Simulation summary

pair of neutral Li and Ga atoms in vacuum, lowest electronic state found, the interaction energy over the bare nuclei's repulsion by scalar-relativistic r²SCAN (remark: not checked against measurements) => Coulomb screening function at an internuclear distance of 2.2 Å -0.00107
loss of one N atom from adsorbed CH₃C(CH₂)(CH₃)N to the Mo(321) surface, leaving CH₃C(CH₂)CH₃* and N* by optB88-vdW//rev-vdW-DF2 (remark: the same calculation in rev-vdW-DF2 missed its lab check) => E_a from the adsorbed reactant 0.90 eV
GaN, vacancy–F defect pair (V_Ga–F_N), charge +2, spin 3/2, about Cs symmetry, nucleus: Ga with 4 N at 1.93 to 1.94 Å, 1.93 Å from the atom with the most spin, mean of 2 alike, the lower in isotropic coupling's size of 2 such by DD-PBE0 on HSE06 geometries (remark: a state with opposed spins is lower; the ground state is unsure) => ⁶⁹Ga quadrupolar coupling constant C_Q 11.6 MHz, net spin within the atom's Voronoi cell -0.004 electrons
amorphous Al₂O₃ surface with an OH density of 7.2 nm⁻², reaction O-H* + WCl5 → O-WCl4* + HCl at a full inhibitor layer of acetylacetone (enol) (bound by Hacac + OH* → C5H7O2* + H2O; 3.6 per nm²), 1.11 nm² cell, gas at 10 Pa by transition-state theory on HSE06-D3(BJ)//r²SCAN+rVV10 (remark: not checked against measurements; a surface atom is drawn up, over an unknown barrier; an unconfirmed saddle; one patch of a glass that a learned potential made; the slab has a lower form; with estimated vibrations) => log10(r_net / s⁻¹) per site at 250 °C, competing reactions neglected -9.7, log10(r_net / s⁻¹) per site at 400 °C, competing reactions neglected -7.7, log10(r_net / s⁻¹) per site at 550 °C, competing reactions neglected -6.4
hydroxylated m-ZrO₂(1̄11) surface (4.5 bridging OH/nm²), reaction O-H* + Zr(NMe2)4 → O-Zr(NMe2)3* + HNMe2 (Zr(NMe2)4 = tetrakis(dimethylamido)zirconium), 1.33 nm² cell, gas at 10 Pa by transition-state theory on HSE06-D3(BJ)//r²SCAN+rVV10 (remark: r2SCAN+rVV10 missed its lab check on sticking probabilities; a lower path may exist; includes a rearrangement of the surface) => log10(r_net / s⁻¹) per site at 150 °C, competing reactions neglected 4.2, log10(r_net / s⁻¹) per site at 250 °C, competing reactions neglected 4.1, log10(r_net / s⁻¹) per site at 350 °C, competing reactions neglected 4.1, log10(r_net / s⁻¹) per site at 450 °C, competing reactions neglected 4.1
pair of neutral H and B atoms in vacuum, lowest electronic state found, spin-unrestricted by scalar-relativistic r²SCAN => spin-squared expectation value ⟨S²⟩ at 0.6 Å 0.00, spin-squared expectation value ⟨S²⟩ at 0.7 Å 0.00, spin-squared expectation value ⟨S²⟩ at 0.8 Å 0.00, spin-squared expectation value ⟨S²⟩ at 0.9 Å 0.00, spin-squared expectation value ⟨S²⟩ at 1 Å 0.00
NiAl (Pm-3m), P on Ni's site by PBEsol + defect scattering theory (remark: not checked against measurements) => residual resistivity increase per at.% of defects, dilute limit 8.15 μΩ cm per at.%
(101) surface of α-cristobalite SiO₂ with a single-silanol density of 4.9 nm⁻², N atom (in C6H20HfN3O3Sn; bonded to 2 C, Sn and Hf) of the adsorbed product of the step Hf-O-H* + Sn(NMe2)4 → Hf-O-Sn(NMe2)3* + HNMe2 (earlier: HfCl4 binds at O-H and loses Cl as HCl, then H2O replaces the grafted group's Cl with OH, releasing HCl (three times)), coverage 0.61 per nm² by r²SCAN ΔSCF on r²SCAN+rVV10 geometries (remark: its lab check passed, but had no case like this; the product may have lower forms) => N 1s BE (vs. E_vac of the adsorbate-free surface, one-point calibration to experiment) 404.60 eV
gaseous SeMe(hmds), hmds: bis(trimethylsilyl)amido by PBE0-D3(BJ) => Se-C internuclear separation (center-ligand) 1.939 angstrom, Se-N internuclear separation (center-ligand) 1.864 angstrom, q(Se) of the central atom, IAO 0.31 e, q(Se) of the central atom from Bader analysis 0.43 e
the reaction AlH3Cl* → AlH3* + Cl* on Ru(0001) by optB88-vdW//rev-vdW-DF2 (remark: this method puts whole depositions too far uphill) => ΔE_rxn (species adsorbed separately) 0.34 eV
c-C(CH)CHCHCHCH/Ir(111) by RPBE//rev-vdW-DF2 (remark: the same calculation in rev-vdW-DF2 missed its lab check) => formation energy relative to CH₄(g) and H₂(g) 7.53 eV
reaction AlCl* + H* → Al* + HCl* on Al/Rh-terminated RhAl(110) by harmonic transition-state theory on RPBE//rev-vdW-DF2 (remark: no saddle, and the path may rise further) => log10 k_fwd (s⁻¹ per site, unit coverages) at 200 °C -11.1, log10 k_fwd (s⁻¹ per site, unit coverages) at 300 °C -6.8, log10 k_fwd (s⁻¹ per site, unit coverages) at 400 °C -3.8, log10 of the site-normalized backward rate constant in s⁻¹ at unit coverages, 300 °C 12.6
H/Ge(110) surface, H-covered everywhere but the reaction site, reaction SiH2CH3* → SiH* + CH4(g) (elimination from an adsorbed fragment; the group's CH3 leaves with one of its own H atoms) at two bonded surface atoms (Ge-SiH2CH3 and Ge-H), 1.36 nm² cell by transition-state theory on ωB97M-V//r²SCAN+rVV10 (remark: not checked against measurements) => log10(k/s⁻¹) from the start of the reaction path at 300 °C -12.2, log10(k/s⁻¹) from the start of the reaction path at 400 °C -8.3, log10(k/s⁻¹) from the start of the reaction path at 500 °C -5.5
gas-phase ion-pair formation e⁻ + AlMe(OSiMe3) → AlMe⁺ + OSiMe3⁻ + e⁻ by r²SCAN-D4//ωB97X-D3(BJ) (remark: not checked against measurements) => thermochemical threshold at 0 K 9.14 eV
pristine TiN(100), reaction butanal → C4H7O* + H* (by C-H scission, on the surface's metal atoms), 1.16 nm² cell by r²SCAN+rVV10 (remark: not checked against measurements) => energy of the adsorbed products relative to the separated reactants -1.45 eV
wurtzite GaN alloyed with B at 12.5% of the cation sites, stress-free, one quasi-random Ga42B6N48 cell, single domain by DFT (LDA) (remark: not checked against measurements; functionals disagree widely) => piezoelectric constant e33 0.54 C/m2
gaseous Ir(MeCp)2, name: bis(methylcyclopentadienyl)iridium by ωB97X-D3(BJ) => Hirshfeld partial charge on iridium 0.12 e, least positive Hirshfeld charge on one methylcyclopentadienyl ligand -0.06 e, most positive Hirshfeld charge on one methylcyclopentadienyl ligand -0.05 e, Hirshfeld atomic spin population of iridium 0.57, lowest Hirshfeld spin population on one methylcyclopentadienyl ligand 0.19, highest Hirshfeld spin population on one methylcyclopentadienyl ligand 0.25
gaseous SnCl(NH2), name: amidochlorotin by ωB97M-V//ωB97X-D3(BJ) => E(cation, optimized) − E(cation, neutral geometry) -0.63 eV, E(anion, optimized) − E(anion, neutral geometry) -0.37 eV
P42/nmc-phase HfO₂ with 6.25% Sn cation substitution and uncompensated vacancies on 3.12% of the O sites, stress-free, one quasi-random Hf30Sn2O62 cell by DFT-r2SCAN (remark: not checked against measurements; the tetragonal cell is distorted, and is tetragonal only on average; the cell is held, and may deform if free) => average high-frequency dielectric constant ε_∞ 4.86
amorphous GaZnO_x (Ga/Zn = 1/2), Zn atom (bonded to 4 O; 3.47 Å from the defect) at interstitial H (charge +1; as a hydroxyl; nearest metals Zn at 2.5 Å, Zn at 2.5 Å, Zn at 2.7 Å, Zn at 2.9 Å and Zn at 3.2 Å) by LAK on r²SCAN geometries (remark: such values missed their lab check; a learned potential made the glass; includes a lasting rearrangement of the glass; the sign means little, as η is near 1) => QCC C_Q for Zn-67 -15.2 MHz
Cu (Fm3̄m), As_Cu at the unstable stacking fault along the 1/6[112̄] slip path on (111) by DFT-r2SCAN => net atomic charge of As from Bader analysis, site nearest the fault plane -0.38 e, d_NN(As), site closest to fault plane 2.506 angstrom, Bader charge on As in the bulk-like region far from the fault -0.38 e, As nearest-neighbour distance far from the fault plane 2.561 angstrom, relaxation volume far from the fault 5.1 Å3
anatase TiO2 with 1 Y for Ti and 1 P for Ti in 8 formula units, lowest arrangement found, stress-free, space group Cm, the ideal anatase cell's axes a ≤ b by DFT-PBEsol (remark: the same calculation in PBEsol on the r2SCAN+rVV10 structure missed its lab check; the anatase cell is partly reconstructed) => electronic dielectric constant along a 5.96, bb component of the electronic dielectric tensor 5.87, ε^∞_cc 5.11
bimolecular gas-phase exchange GeCl₄ + SiH₃N(CH₃)₂ → GeCl₃N(CH₃)₂ + SiH₃Cl by PBE0-D3(BJ)//ωB97X-D3(BJ) (remark: not checked against measurements; part of the path wasn't followed, so the barrier may be higher) => activation enthalpy ΔH‡ at 298 K for the singlet pathway from isolated reactants 48.8 kJ/mol
gaseous BCl3(PMe3), name: trichloro(trimethylphosphine)boron by ωB97M-V//ωB97X-D3(BJ) (remark: the ion is at best metastable) => B 2p component of the MO hosting the attached electron after dissociation of the anion 38 %, Cl 3p component of the MO hosting the attached electron after dissociation of the anion 27 %, B 2s component of the MO hosting the attached electron after dissociation of the anion 18 %, contribution from outside the free atoms' occupied shells to the added electron's orbital in the fragmented anion 16 %, RMS radius of the excess-electron orbital in the fragmented anion 1.8 angstrom